DFT results

| crystal | space group | method | remark | surface-to-bulk band gap ratio (semilocal DFT) [%] |
|---|---|---|---|---|
| Pb$_2$P$_2$Se$_6$ | P2$_1$/c, #14 | derived from a search for surface states (r2SCAN+rVV10) | may differ on a face or cut of like energy | 98 |
| ZnGeAsP | Cc, #9 | derived from a search for surface states (r2SCAN+rVV10) | may differ on a face or cut of like energy | 39 |
| In2Si2O7 | C2/m | derived from a search for surface states (r2SCAN) | - | 83 |
| barite-type PbSO$_4$ | - | derived from a search for surface states (r2SCAN) | may differ on a face or cut of like energy | 100 |
| GaAl$_2$N$_3$ | Cmc2$_1$, #36 | derived from a search for surface states (r2SCAN) | - | 81 |
| zinc-blende BeS | F-43m | derived from a search for surface states (r2SCAN) | - | 92 |
| hexagonal antiperovskite Ba$_3$SbN | P6$_3$/mmc, #194 | derived from a search for surface states (r2SCAN) | - | 95 |
| Ag$_2$ZnGeSeS$_3$ | Cm, #8 | derived from a search for surface states (r2SCAN+rVV10) | may differ on a face or cut of like energy | 100 |
| Cu$_2$ZnSiS$_4$ | Pc, #7 | derived from a search for surface states (r2SCAN+rVV10) | - | 94 |
| PrB2O4Cl | P-1 | derived from a search for surface states (r2SCAN) | 4f levels left out | 97 |
| ZnIn$_2$SnO$_6$ | R3, #146 | derived from a search for surface states (r2SCAN) | may differ on a face or cut of like energy; a learned potential puts a cut that couldn't be used 0.26 J/m² lower | 56 |
| cubic PbTiO$_3$ | - | derived from a search for surface states (r2SCAN) | the crystal distorts in a learned potential | 99 |
| YZnAsO | P4/nmm, #129 | derived from a search for surface states (r2SCAN) | - | 77 |
| SrTi$_2$O$_5$ | Pnma, #62 | derived from a search for surface states (r2SCAN) | - | 93 |
| Ruddlesden–Popper Sr$_3$Ti$_2$O$_7$ | I4/mmm, #139 | derived from a search for surface states (r2SCAN) | - | 95 |
| chalcopyrite BeSiAs$_2$ | - | derived from a search for surface states (r2SCAN) | may differ on a face or cut of like energy | 45 |